According to SevenNet-l3i5 (machine-learned potential), SrMn2Sb2 (space group P-3m1) (-1% biaxial strain in the (0001) plane) (remark: not the ground state) has a lowest ω_opt(Γ) (< 0 if imaginary) of 52.57 1/cm.
At the PET-OMat-S+D3(BJ) (machine-learned potential) level, stannite Cu2CdGeTe4 (uniaxial strain ε = -0.8% along [001]) shows a lowest ω_opt(Γ) (< 0 if imaginary) of 30.66 1/cm.